First-principles data

Y6AsP2Se3 (#12) was studied in r²SCAN, where its resistivity times mean free path along worst axis equals 29.0 ×10⁻¹⁶ Ω m².
Sr3Pd5Al6 intermetallic (#59) was studied in r²SCAN, where its resistivity times mean free path along worst axis equals 48.1 ×10⁻¹⁶ Ω m².
Pd4Ag3Ga intermetallic (#139) was studied in r²SCAN, where its resistivity times mean free path along worst axis equals 17.8 ×10⁻¹⁶ Ω m².
SrIrGa3 intermetallic (#63) was studied in r²SCAN, where its resistivity times mean free path along worst axis equals 24.6 ×10⁻¹⁶ Ω m².
Within r²SCAN, Sr2Ag3AuIn4 intermetallic (#115) is found to have a resistivity times mean free path along worst axis of 48.1 ×10⁻¹⁶ Ω m².
Sr2AgAl4Si3 (P-4m2) was studied in r²SCAN, where its resistivity times mean free path along worst axis equals 118 ×10⁻¹⁶ Ω m².
ScTi2Ni4Ge4 (scandium titanium nickel germanide) (#71) was studied in r²SCAN, where its resistivity times mean free path along worst axis equals 30.7 ×10⁻¹⁶ Ω m².
Within r²SCAN, Zr3Ni3PdAs4 (zirconium nickel palladium arsenide) (#6) is found to have a resistivity times mean free path along worst axis of 164 ×10⁻¹⁶ Ω m².
Within r²SCAN, Sr3Pd7Pt2 intermetallic (#166) is found to have a resistivity times mean free path along worst axis of 22.4 ×10⁻¹⁶ Ω m².
Within r2SCAN+U, HoNiO3 (Pnma) is found to have a resistivity times mean free path along worst axis of 56.1 ×10⁻¹⁶ Ω m² and a spin polarisation of current of 100 %.
Cu3Te2S2 (#12) was studied in r²SCAN, where its resistivity times mean free path along worst axis equals 32.3 ×10⁻¹⁶ Ω m².
Within r²SCAN, Ir4SiP (#123) is found to have a resistivity times mean free path along worst axis of 6.96 ×10⁻¹⁶ Ω m².